First-principles data

Q: What does ωB97X-V give for the transition state of the gas-phase silylation Ni(dmap)2 + SiH2Cl2 → Ni(SiHCl2)(dmap) + Hdmap (triplet path, step 1 of 2; Hdmap: 1-dimethylamino-2-propanol, dmap: 1-dimethylamino-2-propoxide)?
A: The H-O distance (bond that the reaction forms) is 1.30 Å and the H-O Mayer bond order (bond that the reaction forms) is 0.31.

Q: What does ωB97X-D3(BJ) give for the complex between the products Si(NH₂)₂(OCH₃)₂ and CH₃OH of the gas-phase Si(NH₂)(OCH₃)₃ + NH₃ protolysis (spin multiplicity 1)?
A: The H-O distance (bond that the reaction forms) is 0.97 Å and the H-O Mayer bond order (bond that the reaction forms) is 0.94.

Q: What does ωB97X-D3(BJ) give for the gas-phase protolysis Ni(dmap)2 + N2H4 → Ni(NH2NH)(dmap) + Hdmap (Hdmap: 1-dimethylamino-2-propanol, dmap: 1-dimethylamino-2-propoxide)?
A: The H-O distance (new bond in the second product) is 0.97 Å and the H-O Mayer bond order (new bond in the second product) is 0.96.